Task: estimate the r2SCAN with HSE06 band edges result for vanadium substituting for yttrium in triclinic BaY2Si2O7F2 (space group P-1) (site 2i at 0.17 0.2 0.62, in the growth that favours it most).
Answer: defect formation enthalpy with the Fermi energy at midgap 0.99 eV

Q: What does r2SCAN with HSE06 band edges give for potassium substituting for barium (K_Ba) in monoclinic Ba2GeO4 (space group P2_1/c) (site 4e at 0.32 0.66 0.58, in the growth that favours it most)?
A: The defect formation enthalpy with the Fermi energy at midgap is -0.51 eV.